Simulation summary

Pt2Ni6GeSi3 (space group Pm) by r2SCAN (remark: doubtful: the average over energy may be far from the value at the Fermi level itself, and can even change the other way) -> density of states within about 0.4 eV of the Fermi level 0.360 states/eV per atom
TaNbC (space group P3m1), point defect Ta_i (q = 0), simulation box of 27 atoms by PBEsol -> density of states within about 0.4 eV of the Fermi level 0.388 states/eV per atom